Simulation summary

compound, case, functional, remark, "C 1s binding energy (referenced to the vacuum level of the adsorbate-free surface, calibrated to one measured line) [eV]"
(101)-oriented α-cristobalite SiO2 with surface concentrations of 2.4 × 10¹⁴ OSi(CH3)3/cm² and 2.4 × 10¹⁴ OH/cm², "C atom (in a molecule with no bond to the surface; bonded to 3 H and C) of intact adsorbed acetic acid, surface concentration Γ = 0.61 nm⁻²", PBEsol ΔSCF on r2SCAN+rVV10 geometries, "its lab check passed, but had no case like this; one of several forms of this termination; at best metastable, as a reacted form is lower", 290.52